DFT results

Calculations on the neutral V$_{\mathrm{O}}$ defect in GaInO$_3$ II with r²SCAN yield a change of the net moment by a vacancy of 0.00 μB.